DFT results

| compound | symmetry | system | method | remark | result | experiment |
|---|---|---|---|---|---|---|
| Ca$_{2}$SnSb$_{2}$ | Immm, orthorhombic | - | DFT (r2SCAN) | - | density of states within about 0.2 eV of the Fermi level 0.321 states/eV per atom | - |
| BaMg2AuAg | Fmm2 | - | SCAN+rVV10 | - | density of states within about 0.4 eV of the Fermi level 0.490 states/eV per atom | - |
| WN | Cm | - | DFT (r2SCAN) | - | electron-phonon coupling constant λ 0.145; electrons' mean free path at 300 K 17.75 nm | - |
| MnIr | Pmma, orthorhombic | - | optPBE-vdW | - | density of states within about 0.4 eV of the Fermi level 0.889 states/eV per atom; largest spin moment on one atom 2.037 μB | - |
| CsRb$_{2}$InCl$_{6}$ | R3, rhombohedral | - | PET-OMat-S (machine-learned potential) | - | lowest optical phonon at the zone centre (negative if imaginary) 43.07 cm⁻¹ | - |
| calcium nitride | P-3m1, trigonal | - | hybrid DFT (HSE06) | - | calculated band gap 2.8 eV | Ca3N2 (α, anti-bixbyite, Ia-3): band gap 1.55 eV |
| NaPtAgGe$_{2}$ | I-4m2, tetragonal | - | DFT (PBEsol) | - | bulk modulus 75 GPa | - |
| C15 SrPt$_{2}$ | - | - | PET-MAD-S 1.6 (machine-learned potential) | - | formation energy -1.0 eV/atom | - |
| NaSrP | R-3m, rhombohedral | - | DFT (PBEsol) | - | elastic constant C33 56.29 GPa; elastic constant C44 17.49 GPa; Poisson's ratio (Hill average) 0.267; longitudinal speed of sound in a polycrystal 4.661 km/s; transverse speed of sound in a polycrystal 2.626 km/s; elastic Debye temperature 282.4 K | - |
| HgPb$_{3}$STe$_{3}$ | R3m, rhombohedral | - | DFT (r2SCAN) | - | volume 41 Å³/atom | - |
| BaAl$_{2}$Se$_{2}$Te$_{2}$ | Cccm, orthorhombic | +1% uniaxial strain along [100] | DFT (PBEsol) | - | lowest optical phonon at the zone centre (negative if imaginary) 27.70 cm⁻¹; mean electronic relative permittivity 6.349; long-wavelength refractive index (mean over directions) 2.520 | - |
| Na$_{2}$SrPbI$_{6}$ | R3, rhombohedral | - | DFT (r2SCAN) | - | volume 42 Å³/atom | - |
| PbSn$_{4}$Te$_{5}$ | R-3m, rhombohedral | - | PET-OMat-S (machine-learned potential) | - | elastic constant C44 35.70 GPa; Poisson's ratio (Hill average) 0.281; longitudinal speed of sound in a polycrystal 3.187 km/s; transverse speed of sound in a polycrystal 1.760 km/s; elastic Debye temperature 181.4 K | - |
| NiAs-type SnCu | - | -1% biaxial strain in the (0001) plane | DFT (PBEsol) | - | lowest optical phonon at the zone centre (negative if imaginary) 119.1 cm⁻¹ | - |
| chalcopyrite CuGaS2 | I-42d | - | MS-PBEl | - | calculated smallest direct gap 1.012 eV | band gap 2.4 eV (chalcopyrite, 300 K) |
| SrMg$_{3}$O$_{4}$ | Cmmm, orthorhombic | on the lattice of CaMg3O4 | BEEF-vdW | - | calculated band gap 3.7 eV | - |
| In₂Ge₂ScGaSe₆ | C2, no. 5 | - | TM | - | density of states within about 0.4 eV of the Fermi level 0.251 states/eV per atom | - |
| KAlSi | P-6m2, hexagonal | - | PET-MAD-S 1.6 (machine-learned potential) | - | formation energy -0.1 eV/atom | - |
| HfZr$_{2}$Au | P4/mmm, tetragonal | - | DFT (r2SCAN) | - | density 10.89 g/cm³; mean distance to the nearest neighbour 3.032 Å; lattice constant a 3.207 Å; lattice constant c 8.274 Å; mean distance from the Au site to its 8 nearest neighbours 2.992 Å | - |
| BaTiS3 | R-3c | - | hybrid DFT (HSE06) | - | highest zone-centre vibration of the computed cell 431.6 cm⁻¹ | - |
| YIrCoO$_{6}$ | P312, trigonal | - | hybrid DFT (HSE06) | not the ground state | largest spin moment on one atom 1.175 μB | - |
| Zn$_{5}$SSe$_{3}$Te | R3m, rhombohedral | - | DFT (PBEsol) | - | volume 23 Å³/atom | - |
| Ta$_{3}$Ti$_{2}$CN$_{4}$ | P-6m2, hexagonal | - | PET-OMat-S (machine-learned potential) | - | shear modulus (Hill average) 148.9 GPa; Young's modulus (Hill average) 380.1 GPa; elastic constant C11 532.3 GPa; elastic constant C12 153.8 GPa; elastic constant C13 122.0 GPa; elastic constant C33 702.4 GPa | - |
| Ru3NbN4 | Pm-3m | - | DFT (PBEsol) | - | lowest optical phonon at the zone centre (negative if imaginary) -392.9 cm⁻¹ | - |